LAK on r²SCAN geometries gives an O atom (bonded to 2 In, 1 Ga and 1 Zn at 1.98 to 2.25 Å) in amorphous indium gallium zinc oxide with an atomic ratio of In:Ga:Zn = 3:2:1 (defect-free, quenched sample 5) (remark: such values missed their lab check; a learned potential made the glass; the sign means little, as η is near 1) a ¹⁷O quadrupolar coupling constant C_Q of -1.78 MHz.
LAK on r²SCAN geometries gives an O atom (bonded to 2 In and 2 Zn at 1.93 to 2.20 Å) (the lower in coupling of 2 such) in amorphous In-Zn oxide (In:Zn = 1:1) (defect-free, quenched sample 7) (remark: such values missed their lab check; a learned potential made the glass) a ¹⁷O quadrupolar coupling constant C_Q of 0.98 MHz.
r²SCAN with semicore states gives an O atom (bonded to 2 In, 1 Ga and 1 Zn at 1.84 to 2.52 Å) in amorphous In-Ga-Zn oxide (In:Ga:Zn = 5:1:6) (defect-free, quenched sample 7) (remark: such values missed their lab check; a learned potential made the glass) a ¹⁷O quadrupolar coupling constant C_Q of 3.18 MHz.
HSE06 on r²SCAN geometries gives an O atom (bonded to 3 Ga and 1 Zn; 3.03 Å from the defect) at interstitial H (charge -1; as H on metal; nearest metals In at 1.8 Å, In at 3.0 Å, Ga at 3.1 Å, Ga at 3.2 Å and Ga at 3.2 Å) in amorphous indium gallium zinc oxide with an atomic ratio of In:Ga:Zn = 1:4:1 (remark: such values missed their lab check; a learned potential made the glass; usually not the lowest form at this charge; includes a lasting rearrangement of the glass) a ¹⁷O quadrupolar coupling constant C_Q of -2.00 MHz.
r2SCAN meta-GGA gives an O atom (bonded to 3 Ga; 3.36 Å from the defect) at interstitial H (charge -1; as H on metal; nearest metals Ga at 1.6 Å, Ga at 2.5 Å, Ga at 2.9 Å, Ga at 3.0 Å and Ga at 3.2 Å) in amorphous Ga-Zn-O with Ga:Zn = 2:1 (remark: such values missed their lab check; a learned potential made the glass; usually not the lowest form at this charge) a ¹⁷O quadrupolar coupling constant C_Q of 6.09 MHz and a quadrupolar asymmetry of 0.33.
r²SCAN with semicore states predicts that an O atom (bonded to 3 In and 1 Ga at 2.04 to 2.36 Å) in amorphous phase of InGaZnO$_4$ (3 K/ps quench) (defect-free, quenched sample 6) (remark: such values missed their lab check; a learned potential made the glass) has a ¹⁷O quadrupolar coupling constant C_Q of 1.31 MHz.
HSE06 on r²SCAN geometries gives an O atom (bonded to 1 Ga and 2 Zn; to 2 Ga and 2 Zn without the defect; 3.31 Å from the defect) at interstitial H (charge -1; as a hydroxyl; nearest metals Zn at 2.5 Å, Ga at 2.5 Å, Ga at 2.6 Å, Ga at 2.6 Å and Ga at 2.8 Å) in amorphous Ga-Zn oxide (Ga:Zn = 5:1) (remark: such values missed their lab check; a learned potential made the glass; metals trap two of the electrons) a ¹⁷O quadrupolar coupling constant C_Q of -3.45 MHz.
HSE06 on r²SCAN geometries gives an O atom (bonded to 2 In and 1 Ga; 1.80 Å from the defect) at interstitial H (charge +1; as a hydroxyl; nearest metals In at 2.7 Å, In at 2.7 Å, In at 2.8 Å, Ga at 3.0 Å and Ga at 3.4 Å) in amorphous In-Ga-O with In:Ga = 1:1 (remark: such values missed their lab check; a learned potential made the glass) a ¹⁷O quadrupolar coupling constant C_Q of 3.48 MHz.
r2SCAN meta-GGA gives an O atom (bonded to 2 Ga and 1 Zn; to 2 Ga and 2 Zn without the defect; 2.19 Å from the defect) at an O vacancy (charge +2; the missing O was bonded to 2 Ga and 2 Zn; nearest metals Ga at 2.2 Å, Zn at 2.4 Å, Zn at 2.5 Å, Ga at 2.6 Å and Ga at 3.2 Å) in amorphous Ga-Zn-O with Ga:Zn = 1:1 (remark: such values missed their lab check; a learned potential made the glass) a ¹⁷O quadrupolar coupling constant C_Q of 5.45 MHz and a quadrupolar asymmetry of 0.85.
HSE06 on r²SCAN geometries gives an O atom (bonded to 3 Ga; 3.72 Å from the defect) at an O vacancy holding one H (charge +1; as H on metal; the missing O was bonded to 1 In and 2 Ga; nearest metals Ga at 1.9 Å, In at 2.2 Å, Ga at 2.3 Å, Ga at 3.1 Å and Ga at 3.7 Å) in amorphous In-Ga oxide (In:Ga = 1:2) (remark: such values missed their lab check; a learned potential made the glass) a ¹⁷O quadrupolar coupling constant C_Q of 6.90 MHz.
r2SCAN meta-GGA predicts that an O atom (bonded to 3 In and 1 Zn; 3.23 Å from the defect) at interstitial H (charge +1; as a hydroxyl; nearest metals Zn at 2.2 Å, Zn at 2.5 Å, In at 2.6 Å, In at 2.6 Å and In at 2.8 Å) in amorphous In-Zn-O with In:Zn = 1:2 (remark: such values missed their lab check; a learned potential made the glass) has a ¹⁷O quadrupolar coupling constant C_Q of -2.06 MHz and a quadrupolar asymmetry of 0.60.
LAK on r²SCAN geometries gives an O atom (bonded to 3 In and 1 Ga at 2.05 to 2.24 Å) in amorphous In-Ga-O with In:Ga = 3:1 (defect-free, quenched sample 5) (remark: such values missed their lab check; a learned potential made the glass) a ¹⁷O quadrupolar coupling constant C_Q of 1.45 MHz.
HSE06 on r²SCAN geometries gives an O atom (bonded to 3 In; 3.18 Å from the defect) at an O vacancy with one H 3.6 Å away (charge -1; as H on metal; the missing O was bonded to 3 In and 1 Zn; the metals nearest to the vacant site are In at 1.7 Å, In at 2.0 Å, In at 2.3 Å, In at 3.5 Å and In at 3.9 Å) in amorphous indium gallium zinc oxide with an atomic ratio of In:Ga:Zn = 10:1:1 (remark: such values missed their lab check; a learned potential made the glass; it may ionize in a larger cell; metals trap two of the electrons, and in HSE06 such forms are almost never as stable as charge +1) a ¹⁷O quadrupolar coupling constant C_Q of 5.54 MHz.
r2SCAN meta-GGA gives an O atom (bonded to 2 In and 2 Zn; 2.77 Å from the defect) at an O vacancy with one H 2.3 Å away (charge -1; as H on metal; the missing O was bonded to 1 In and 2 Zn; the metals nearest to the vacant site are Zn at 1.5 Å, Zn at 1.6 Å, In at 1.8 Å, In at 3.0 Å and In at 3.7 Å) in amorphous In-Zn oxide (In:Zn = 5:1) (remark: such values missed their lab check; a learned potential made the glass; it may ionize in a larger cell; metals trap two of the electrons, and in HSE06 such forms are almost never as stable as charge +1; the sign means little, as η is near 1) a ¹⁷O quadrupolar coupling constant C_Q of -2.69 MHz and a quadrupolar asymmetry of 0.96.
r2SCAN meta-GGA predicts that an O atom (bonded to 2 In and 2 Zn; 3.31 Å from the defect) at an O vacancy holding one H (charge +1; as H on metal; the missing O was bonded to 3 In and 1 Zn; nearest metals In at 2.2 Å, In at 2.5 Å, Zn at 2.5 Å, In at 2.5 Å and In at 3.0 Å) in amorphous In-Ga-Zn oxide (In:Ga:Zn = 1:3:6) (remark: such values missed their lab check; a learned potential made the glass) has a ¹⁷O quadrupolar coupling constant C_Q of -2.67 MHz and a quadrupolar asymmetry of 0.73.
r2SCAN meta-GGA gives an O atom (of a hydroxyl; neighbours Ga at 1.91 Å (which has 4 O), Ga at 1.94 Å (5 O); H at 0.997 Å; 1.0 Å from the defect) at interstitial H (charge +1; as a hydroxyl; nearest metals Ga at 2.4 Å, Ga at 2.5 Å, Ga at 2.5 Å, Zn at 2.6 Å and In at 3.1 Å) in amorphous indium gallium zinc oxide with an atomic ratio of In:Ga:Zn = 1:3:2 (remark: such values missed their lab check; a learned potential made the glass; the sign means little, as η is near 1) a ¹⁷O quadrupolar coupling constant C_Q of -4.76 MHz and a quadrupolar asymmetry of 0.86.